hexagonal LiSrAs (P6₃/mmc, no. 194), elements: metals by r2SCAN → lowest E_f (antisite pair) 1.74 eV